AlIn3Ga2As6 (P1); DFT (PBEsol); ΔH$_{mix}$ relative to In$_2$GaAs$_3$ (Imm2) and Al$_2$GaAs$_3$ (Imm2) 3.744 meV/atom